Calculated properties

Ca4AsSe2Cl in #139 was studied in MACE-MPA-0 (machine-learned potential), where its bulk modulus B equals 44 GPa.

HfAgSi2 in P4/nmm was studied in r2SCAN meta-GGA, where its bulk modulus B equals 129 GPa.

In3AlP2Sb2 in Pm was studied in SevenNet-l3i5 (machine-learned potential), where its bulk modulus B equals 47 GPa.

LiNbO3 in #160 was studied in r2SCAN meta-GGA, where its bulk modulus B equals 137 GPa. Experiment gives LiNbO3 (trigonal, R3c) a bulk modulus of 117.38 GPa (single crystal, 298 K, Hill average of single-crystal constants, adiabatic, ultrasonic pulse).

Sr3NiO in #221 was studied in LDA+U, where its bulk modulus B equals 50 GPa.

Within HSE06+D3, AlTe2 in #2 is found to have a bulk modulus B of 13 GPa.

Within HSE06 hybrid DFT, CsCN in #59 is found to have a bulk modulus B of 12 GPa.

CoPd3 in #129 was studied in DFT (PBEsol), where its bulk modulus B equals 209 GPa.

Ti5C4N in #71 was studied in MACE-MPA-0 (machine-learned potential), where its bulk modulus B equals 284 GPa.

Within HISS, Ba4Pd in Pm-3m (on the lattice of Ba4Ni) is found to have a bulk modulus B of 17 GPa.

CdO in Fm-3m was studied in DFT (PBEsol), where its bulk modulus B equals 146 GPa. In the lab, it shows a bulk modulus of 140 GPa.

Within MACE-MPA-0 (machine-learned potential), NaCuSe in Cmme (remark: doubtful: it relaxed to a cell whose proportions differ from the given one's by over 8%) is found to have a bulk modulus B of 22 GPa.